{"compound": "monoclinic AlNbO4", "space_group": "C2/m", "system": "Hf substituting for Al, 25% Hf", "method": "optB86b-vdW", "remark": "doubtful: the moment doesn't fit the electron count, so bands are partly filled on this k-mesh", "total magnetic moment per cell [Bohr magnetons]": 0.758, "largest atomic spin magnetic moment [Bohr magnetons]": 0.466}
{"compound": "In6P4AsSb", "space_group": "P3m1", "system": "neutral In vacancy (site 1 of 6), 36-atom cell", "method": "PBEsol+SOC", "remark": "doubtful: the moment doesn't fit the electron count, so bands are partly filled on this k-mesh", "total magnetic moment per cell [Bohr magnetons]": 1.699, "largest atomic spin magnetic moment [Bohr magnetons]": 0.177, "maximum absolute local orbital moment [Bohr magnetons]": 0.006}
{"compound": "MgCd₃Te₄", "space_group": "#8", "system": "gallium substitutional on cadmium (Ga_Cd) (site 2 of 3), substituted fraction x = 1/12", "method": "TM", "remark": "doubtful: the moment doesn't fit the electron count, so bands are partly filled on this k-mesh", "total magnetic moment per cell [Bohr magnetons]": 0.630, "largest atomic spin magnetic moment [Bohr magnetons]": 0.150}
{"compound": "chalcopyrite zinc tin phosphide", "system": "niobium substitutional on tin (Nb_Sn), substituted fraction x = 1/8", "method": "DFT-r2SCAN", "total magnetic moment per cell [Bohr magnetons]": 1, "largest atomic spin magnetic moment [Bohr magnetons]": 0.629}